Zn2AuSbO6 (Pmna)
functional: r²SCAN+rVV10
cell volume per atom: 12.2 Å³ per atom